Q: What does r2SCAN shifted to the HSE06 gap + SOC give for Bi1 Cl6 Pb1 Tl1 [P-31c, #163]?
A: The onset of direct absorption at 1 per μm is 2.90 eV, the computed onset above band gap is 0.07 eV, the onset of direct absorption at 10 per μm is 3.55 eV, the direct absorption at 589 nm is 0.00 per μm and the efficiency of an ideal solar cell 0.5 μm thick by direct absorption is 5.5 %.

Q: What does r²SCAN give for Cu5 Si1 Zn1 [Cmcm, #63]?
A: The field gradient Vzz (Zn) is 5.07 ×10²¹ V/m², the field gradient's asymmetry (Zn) is 0.89, the quadrupole coupling size (Zn) is 15.0 MHz, the highest NQR line (Zn) is 4.03 MHz, the field gradient Vzz (Si) is 2.45 ×10²¹ V/m² and the field gradient's asymmetry (Si) is 0.87.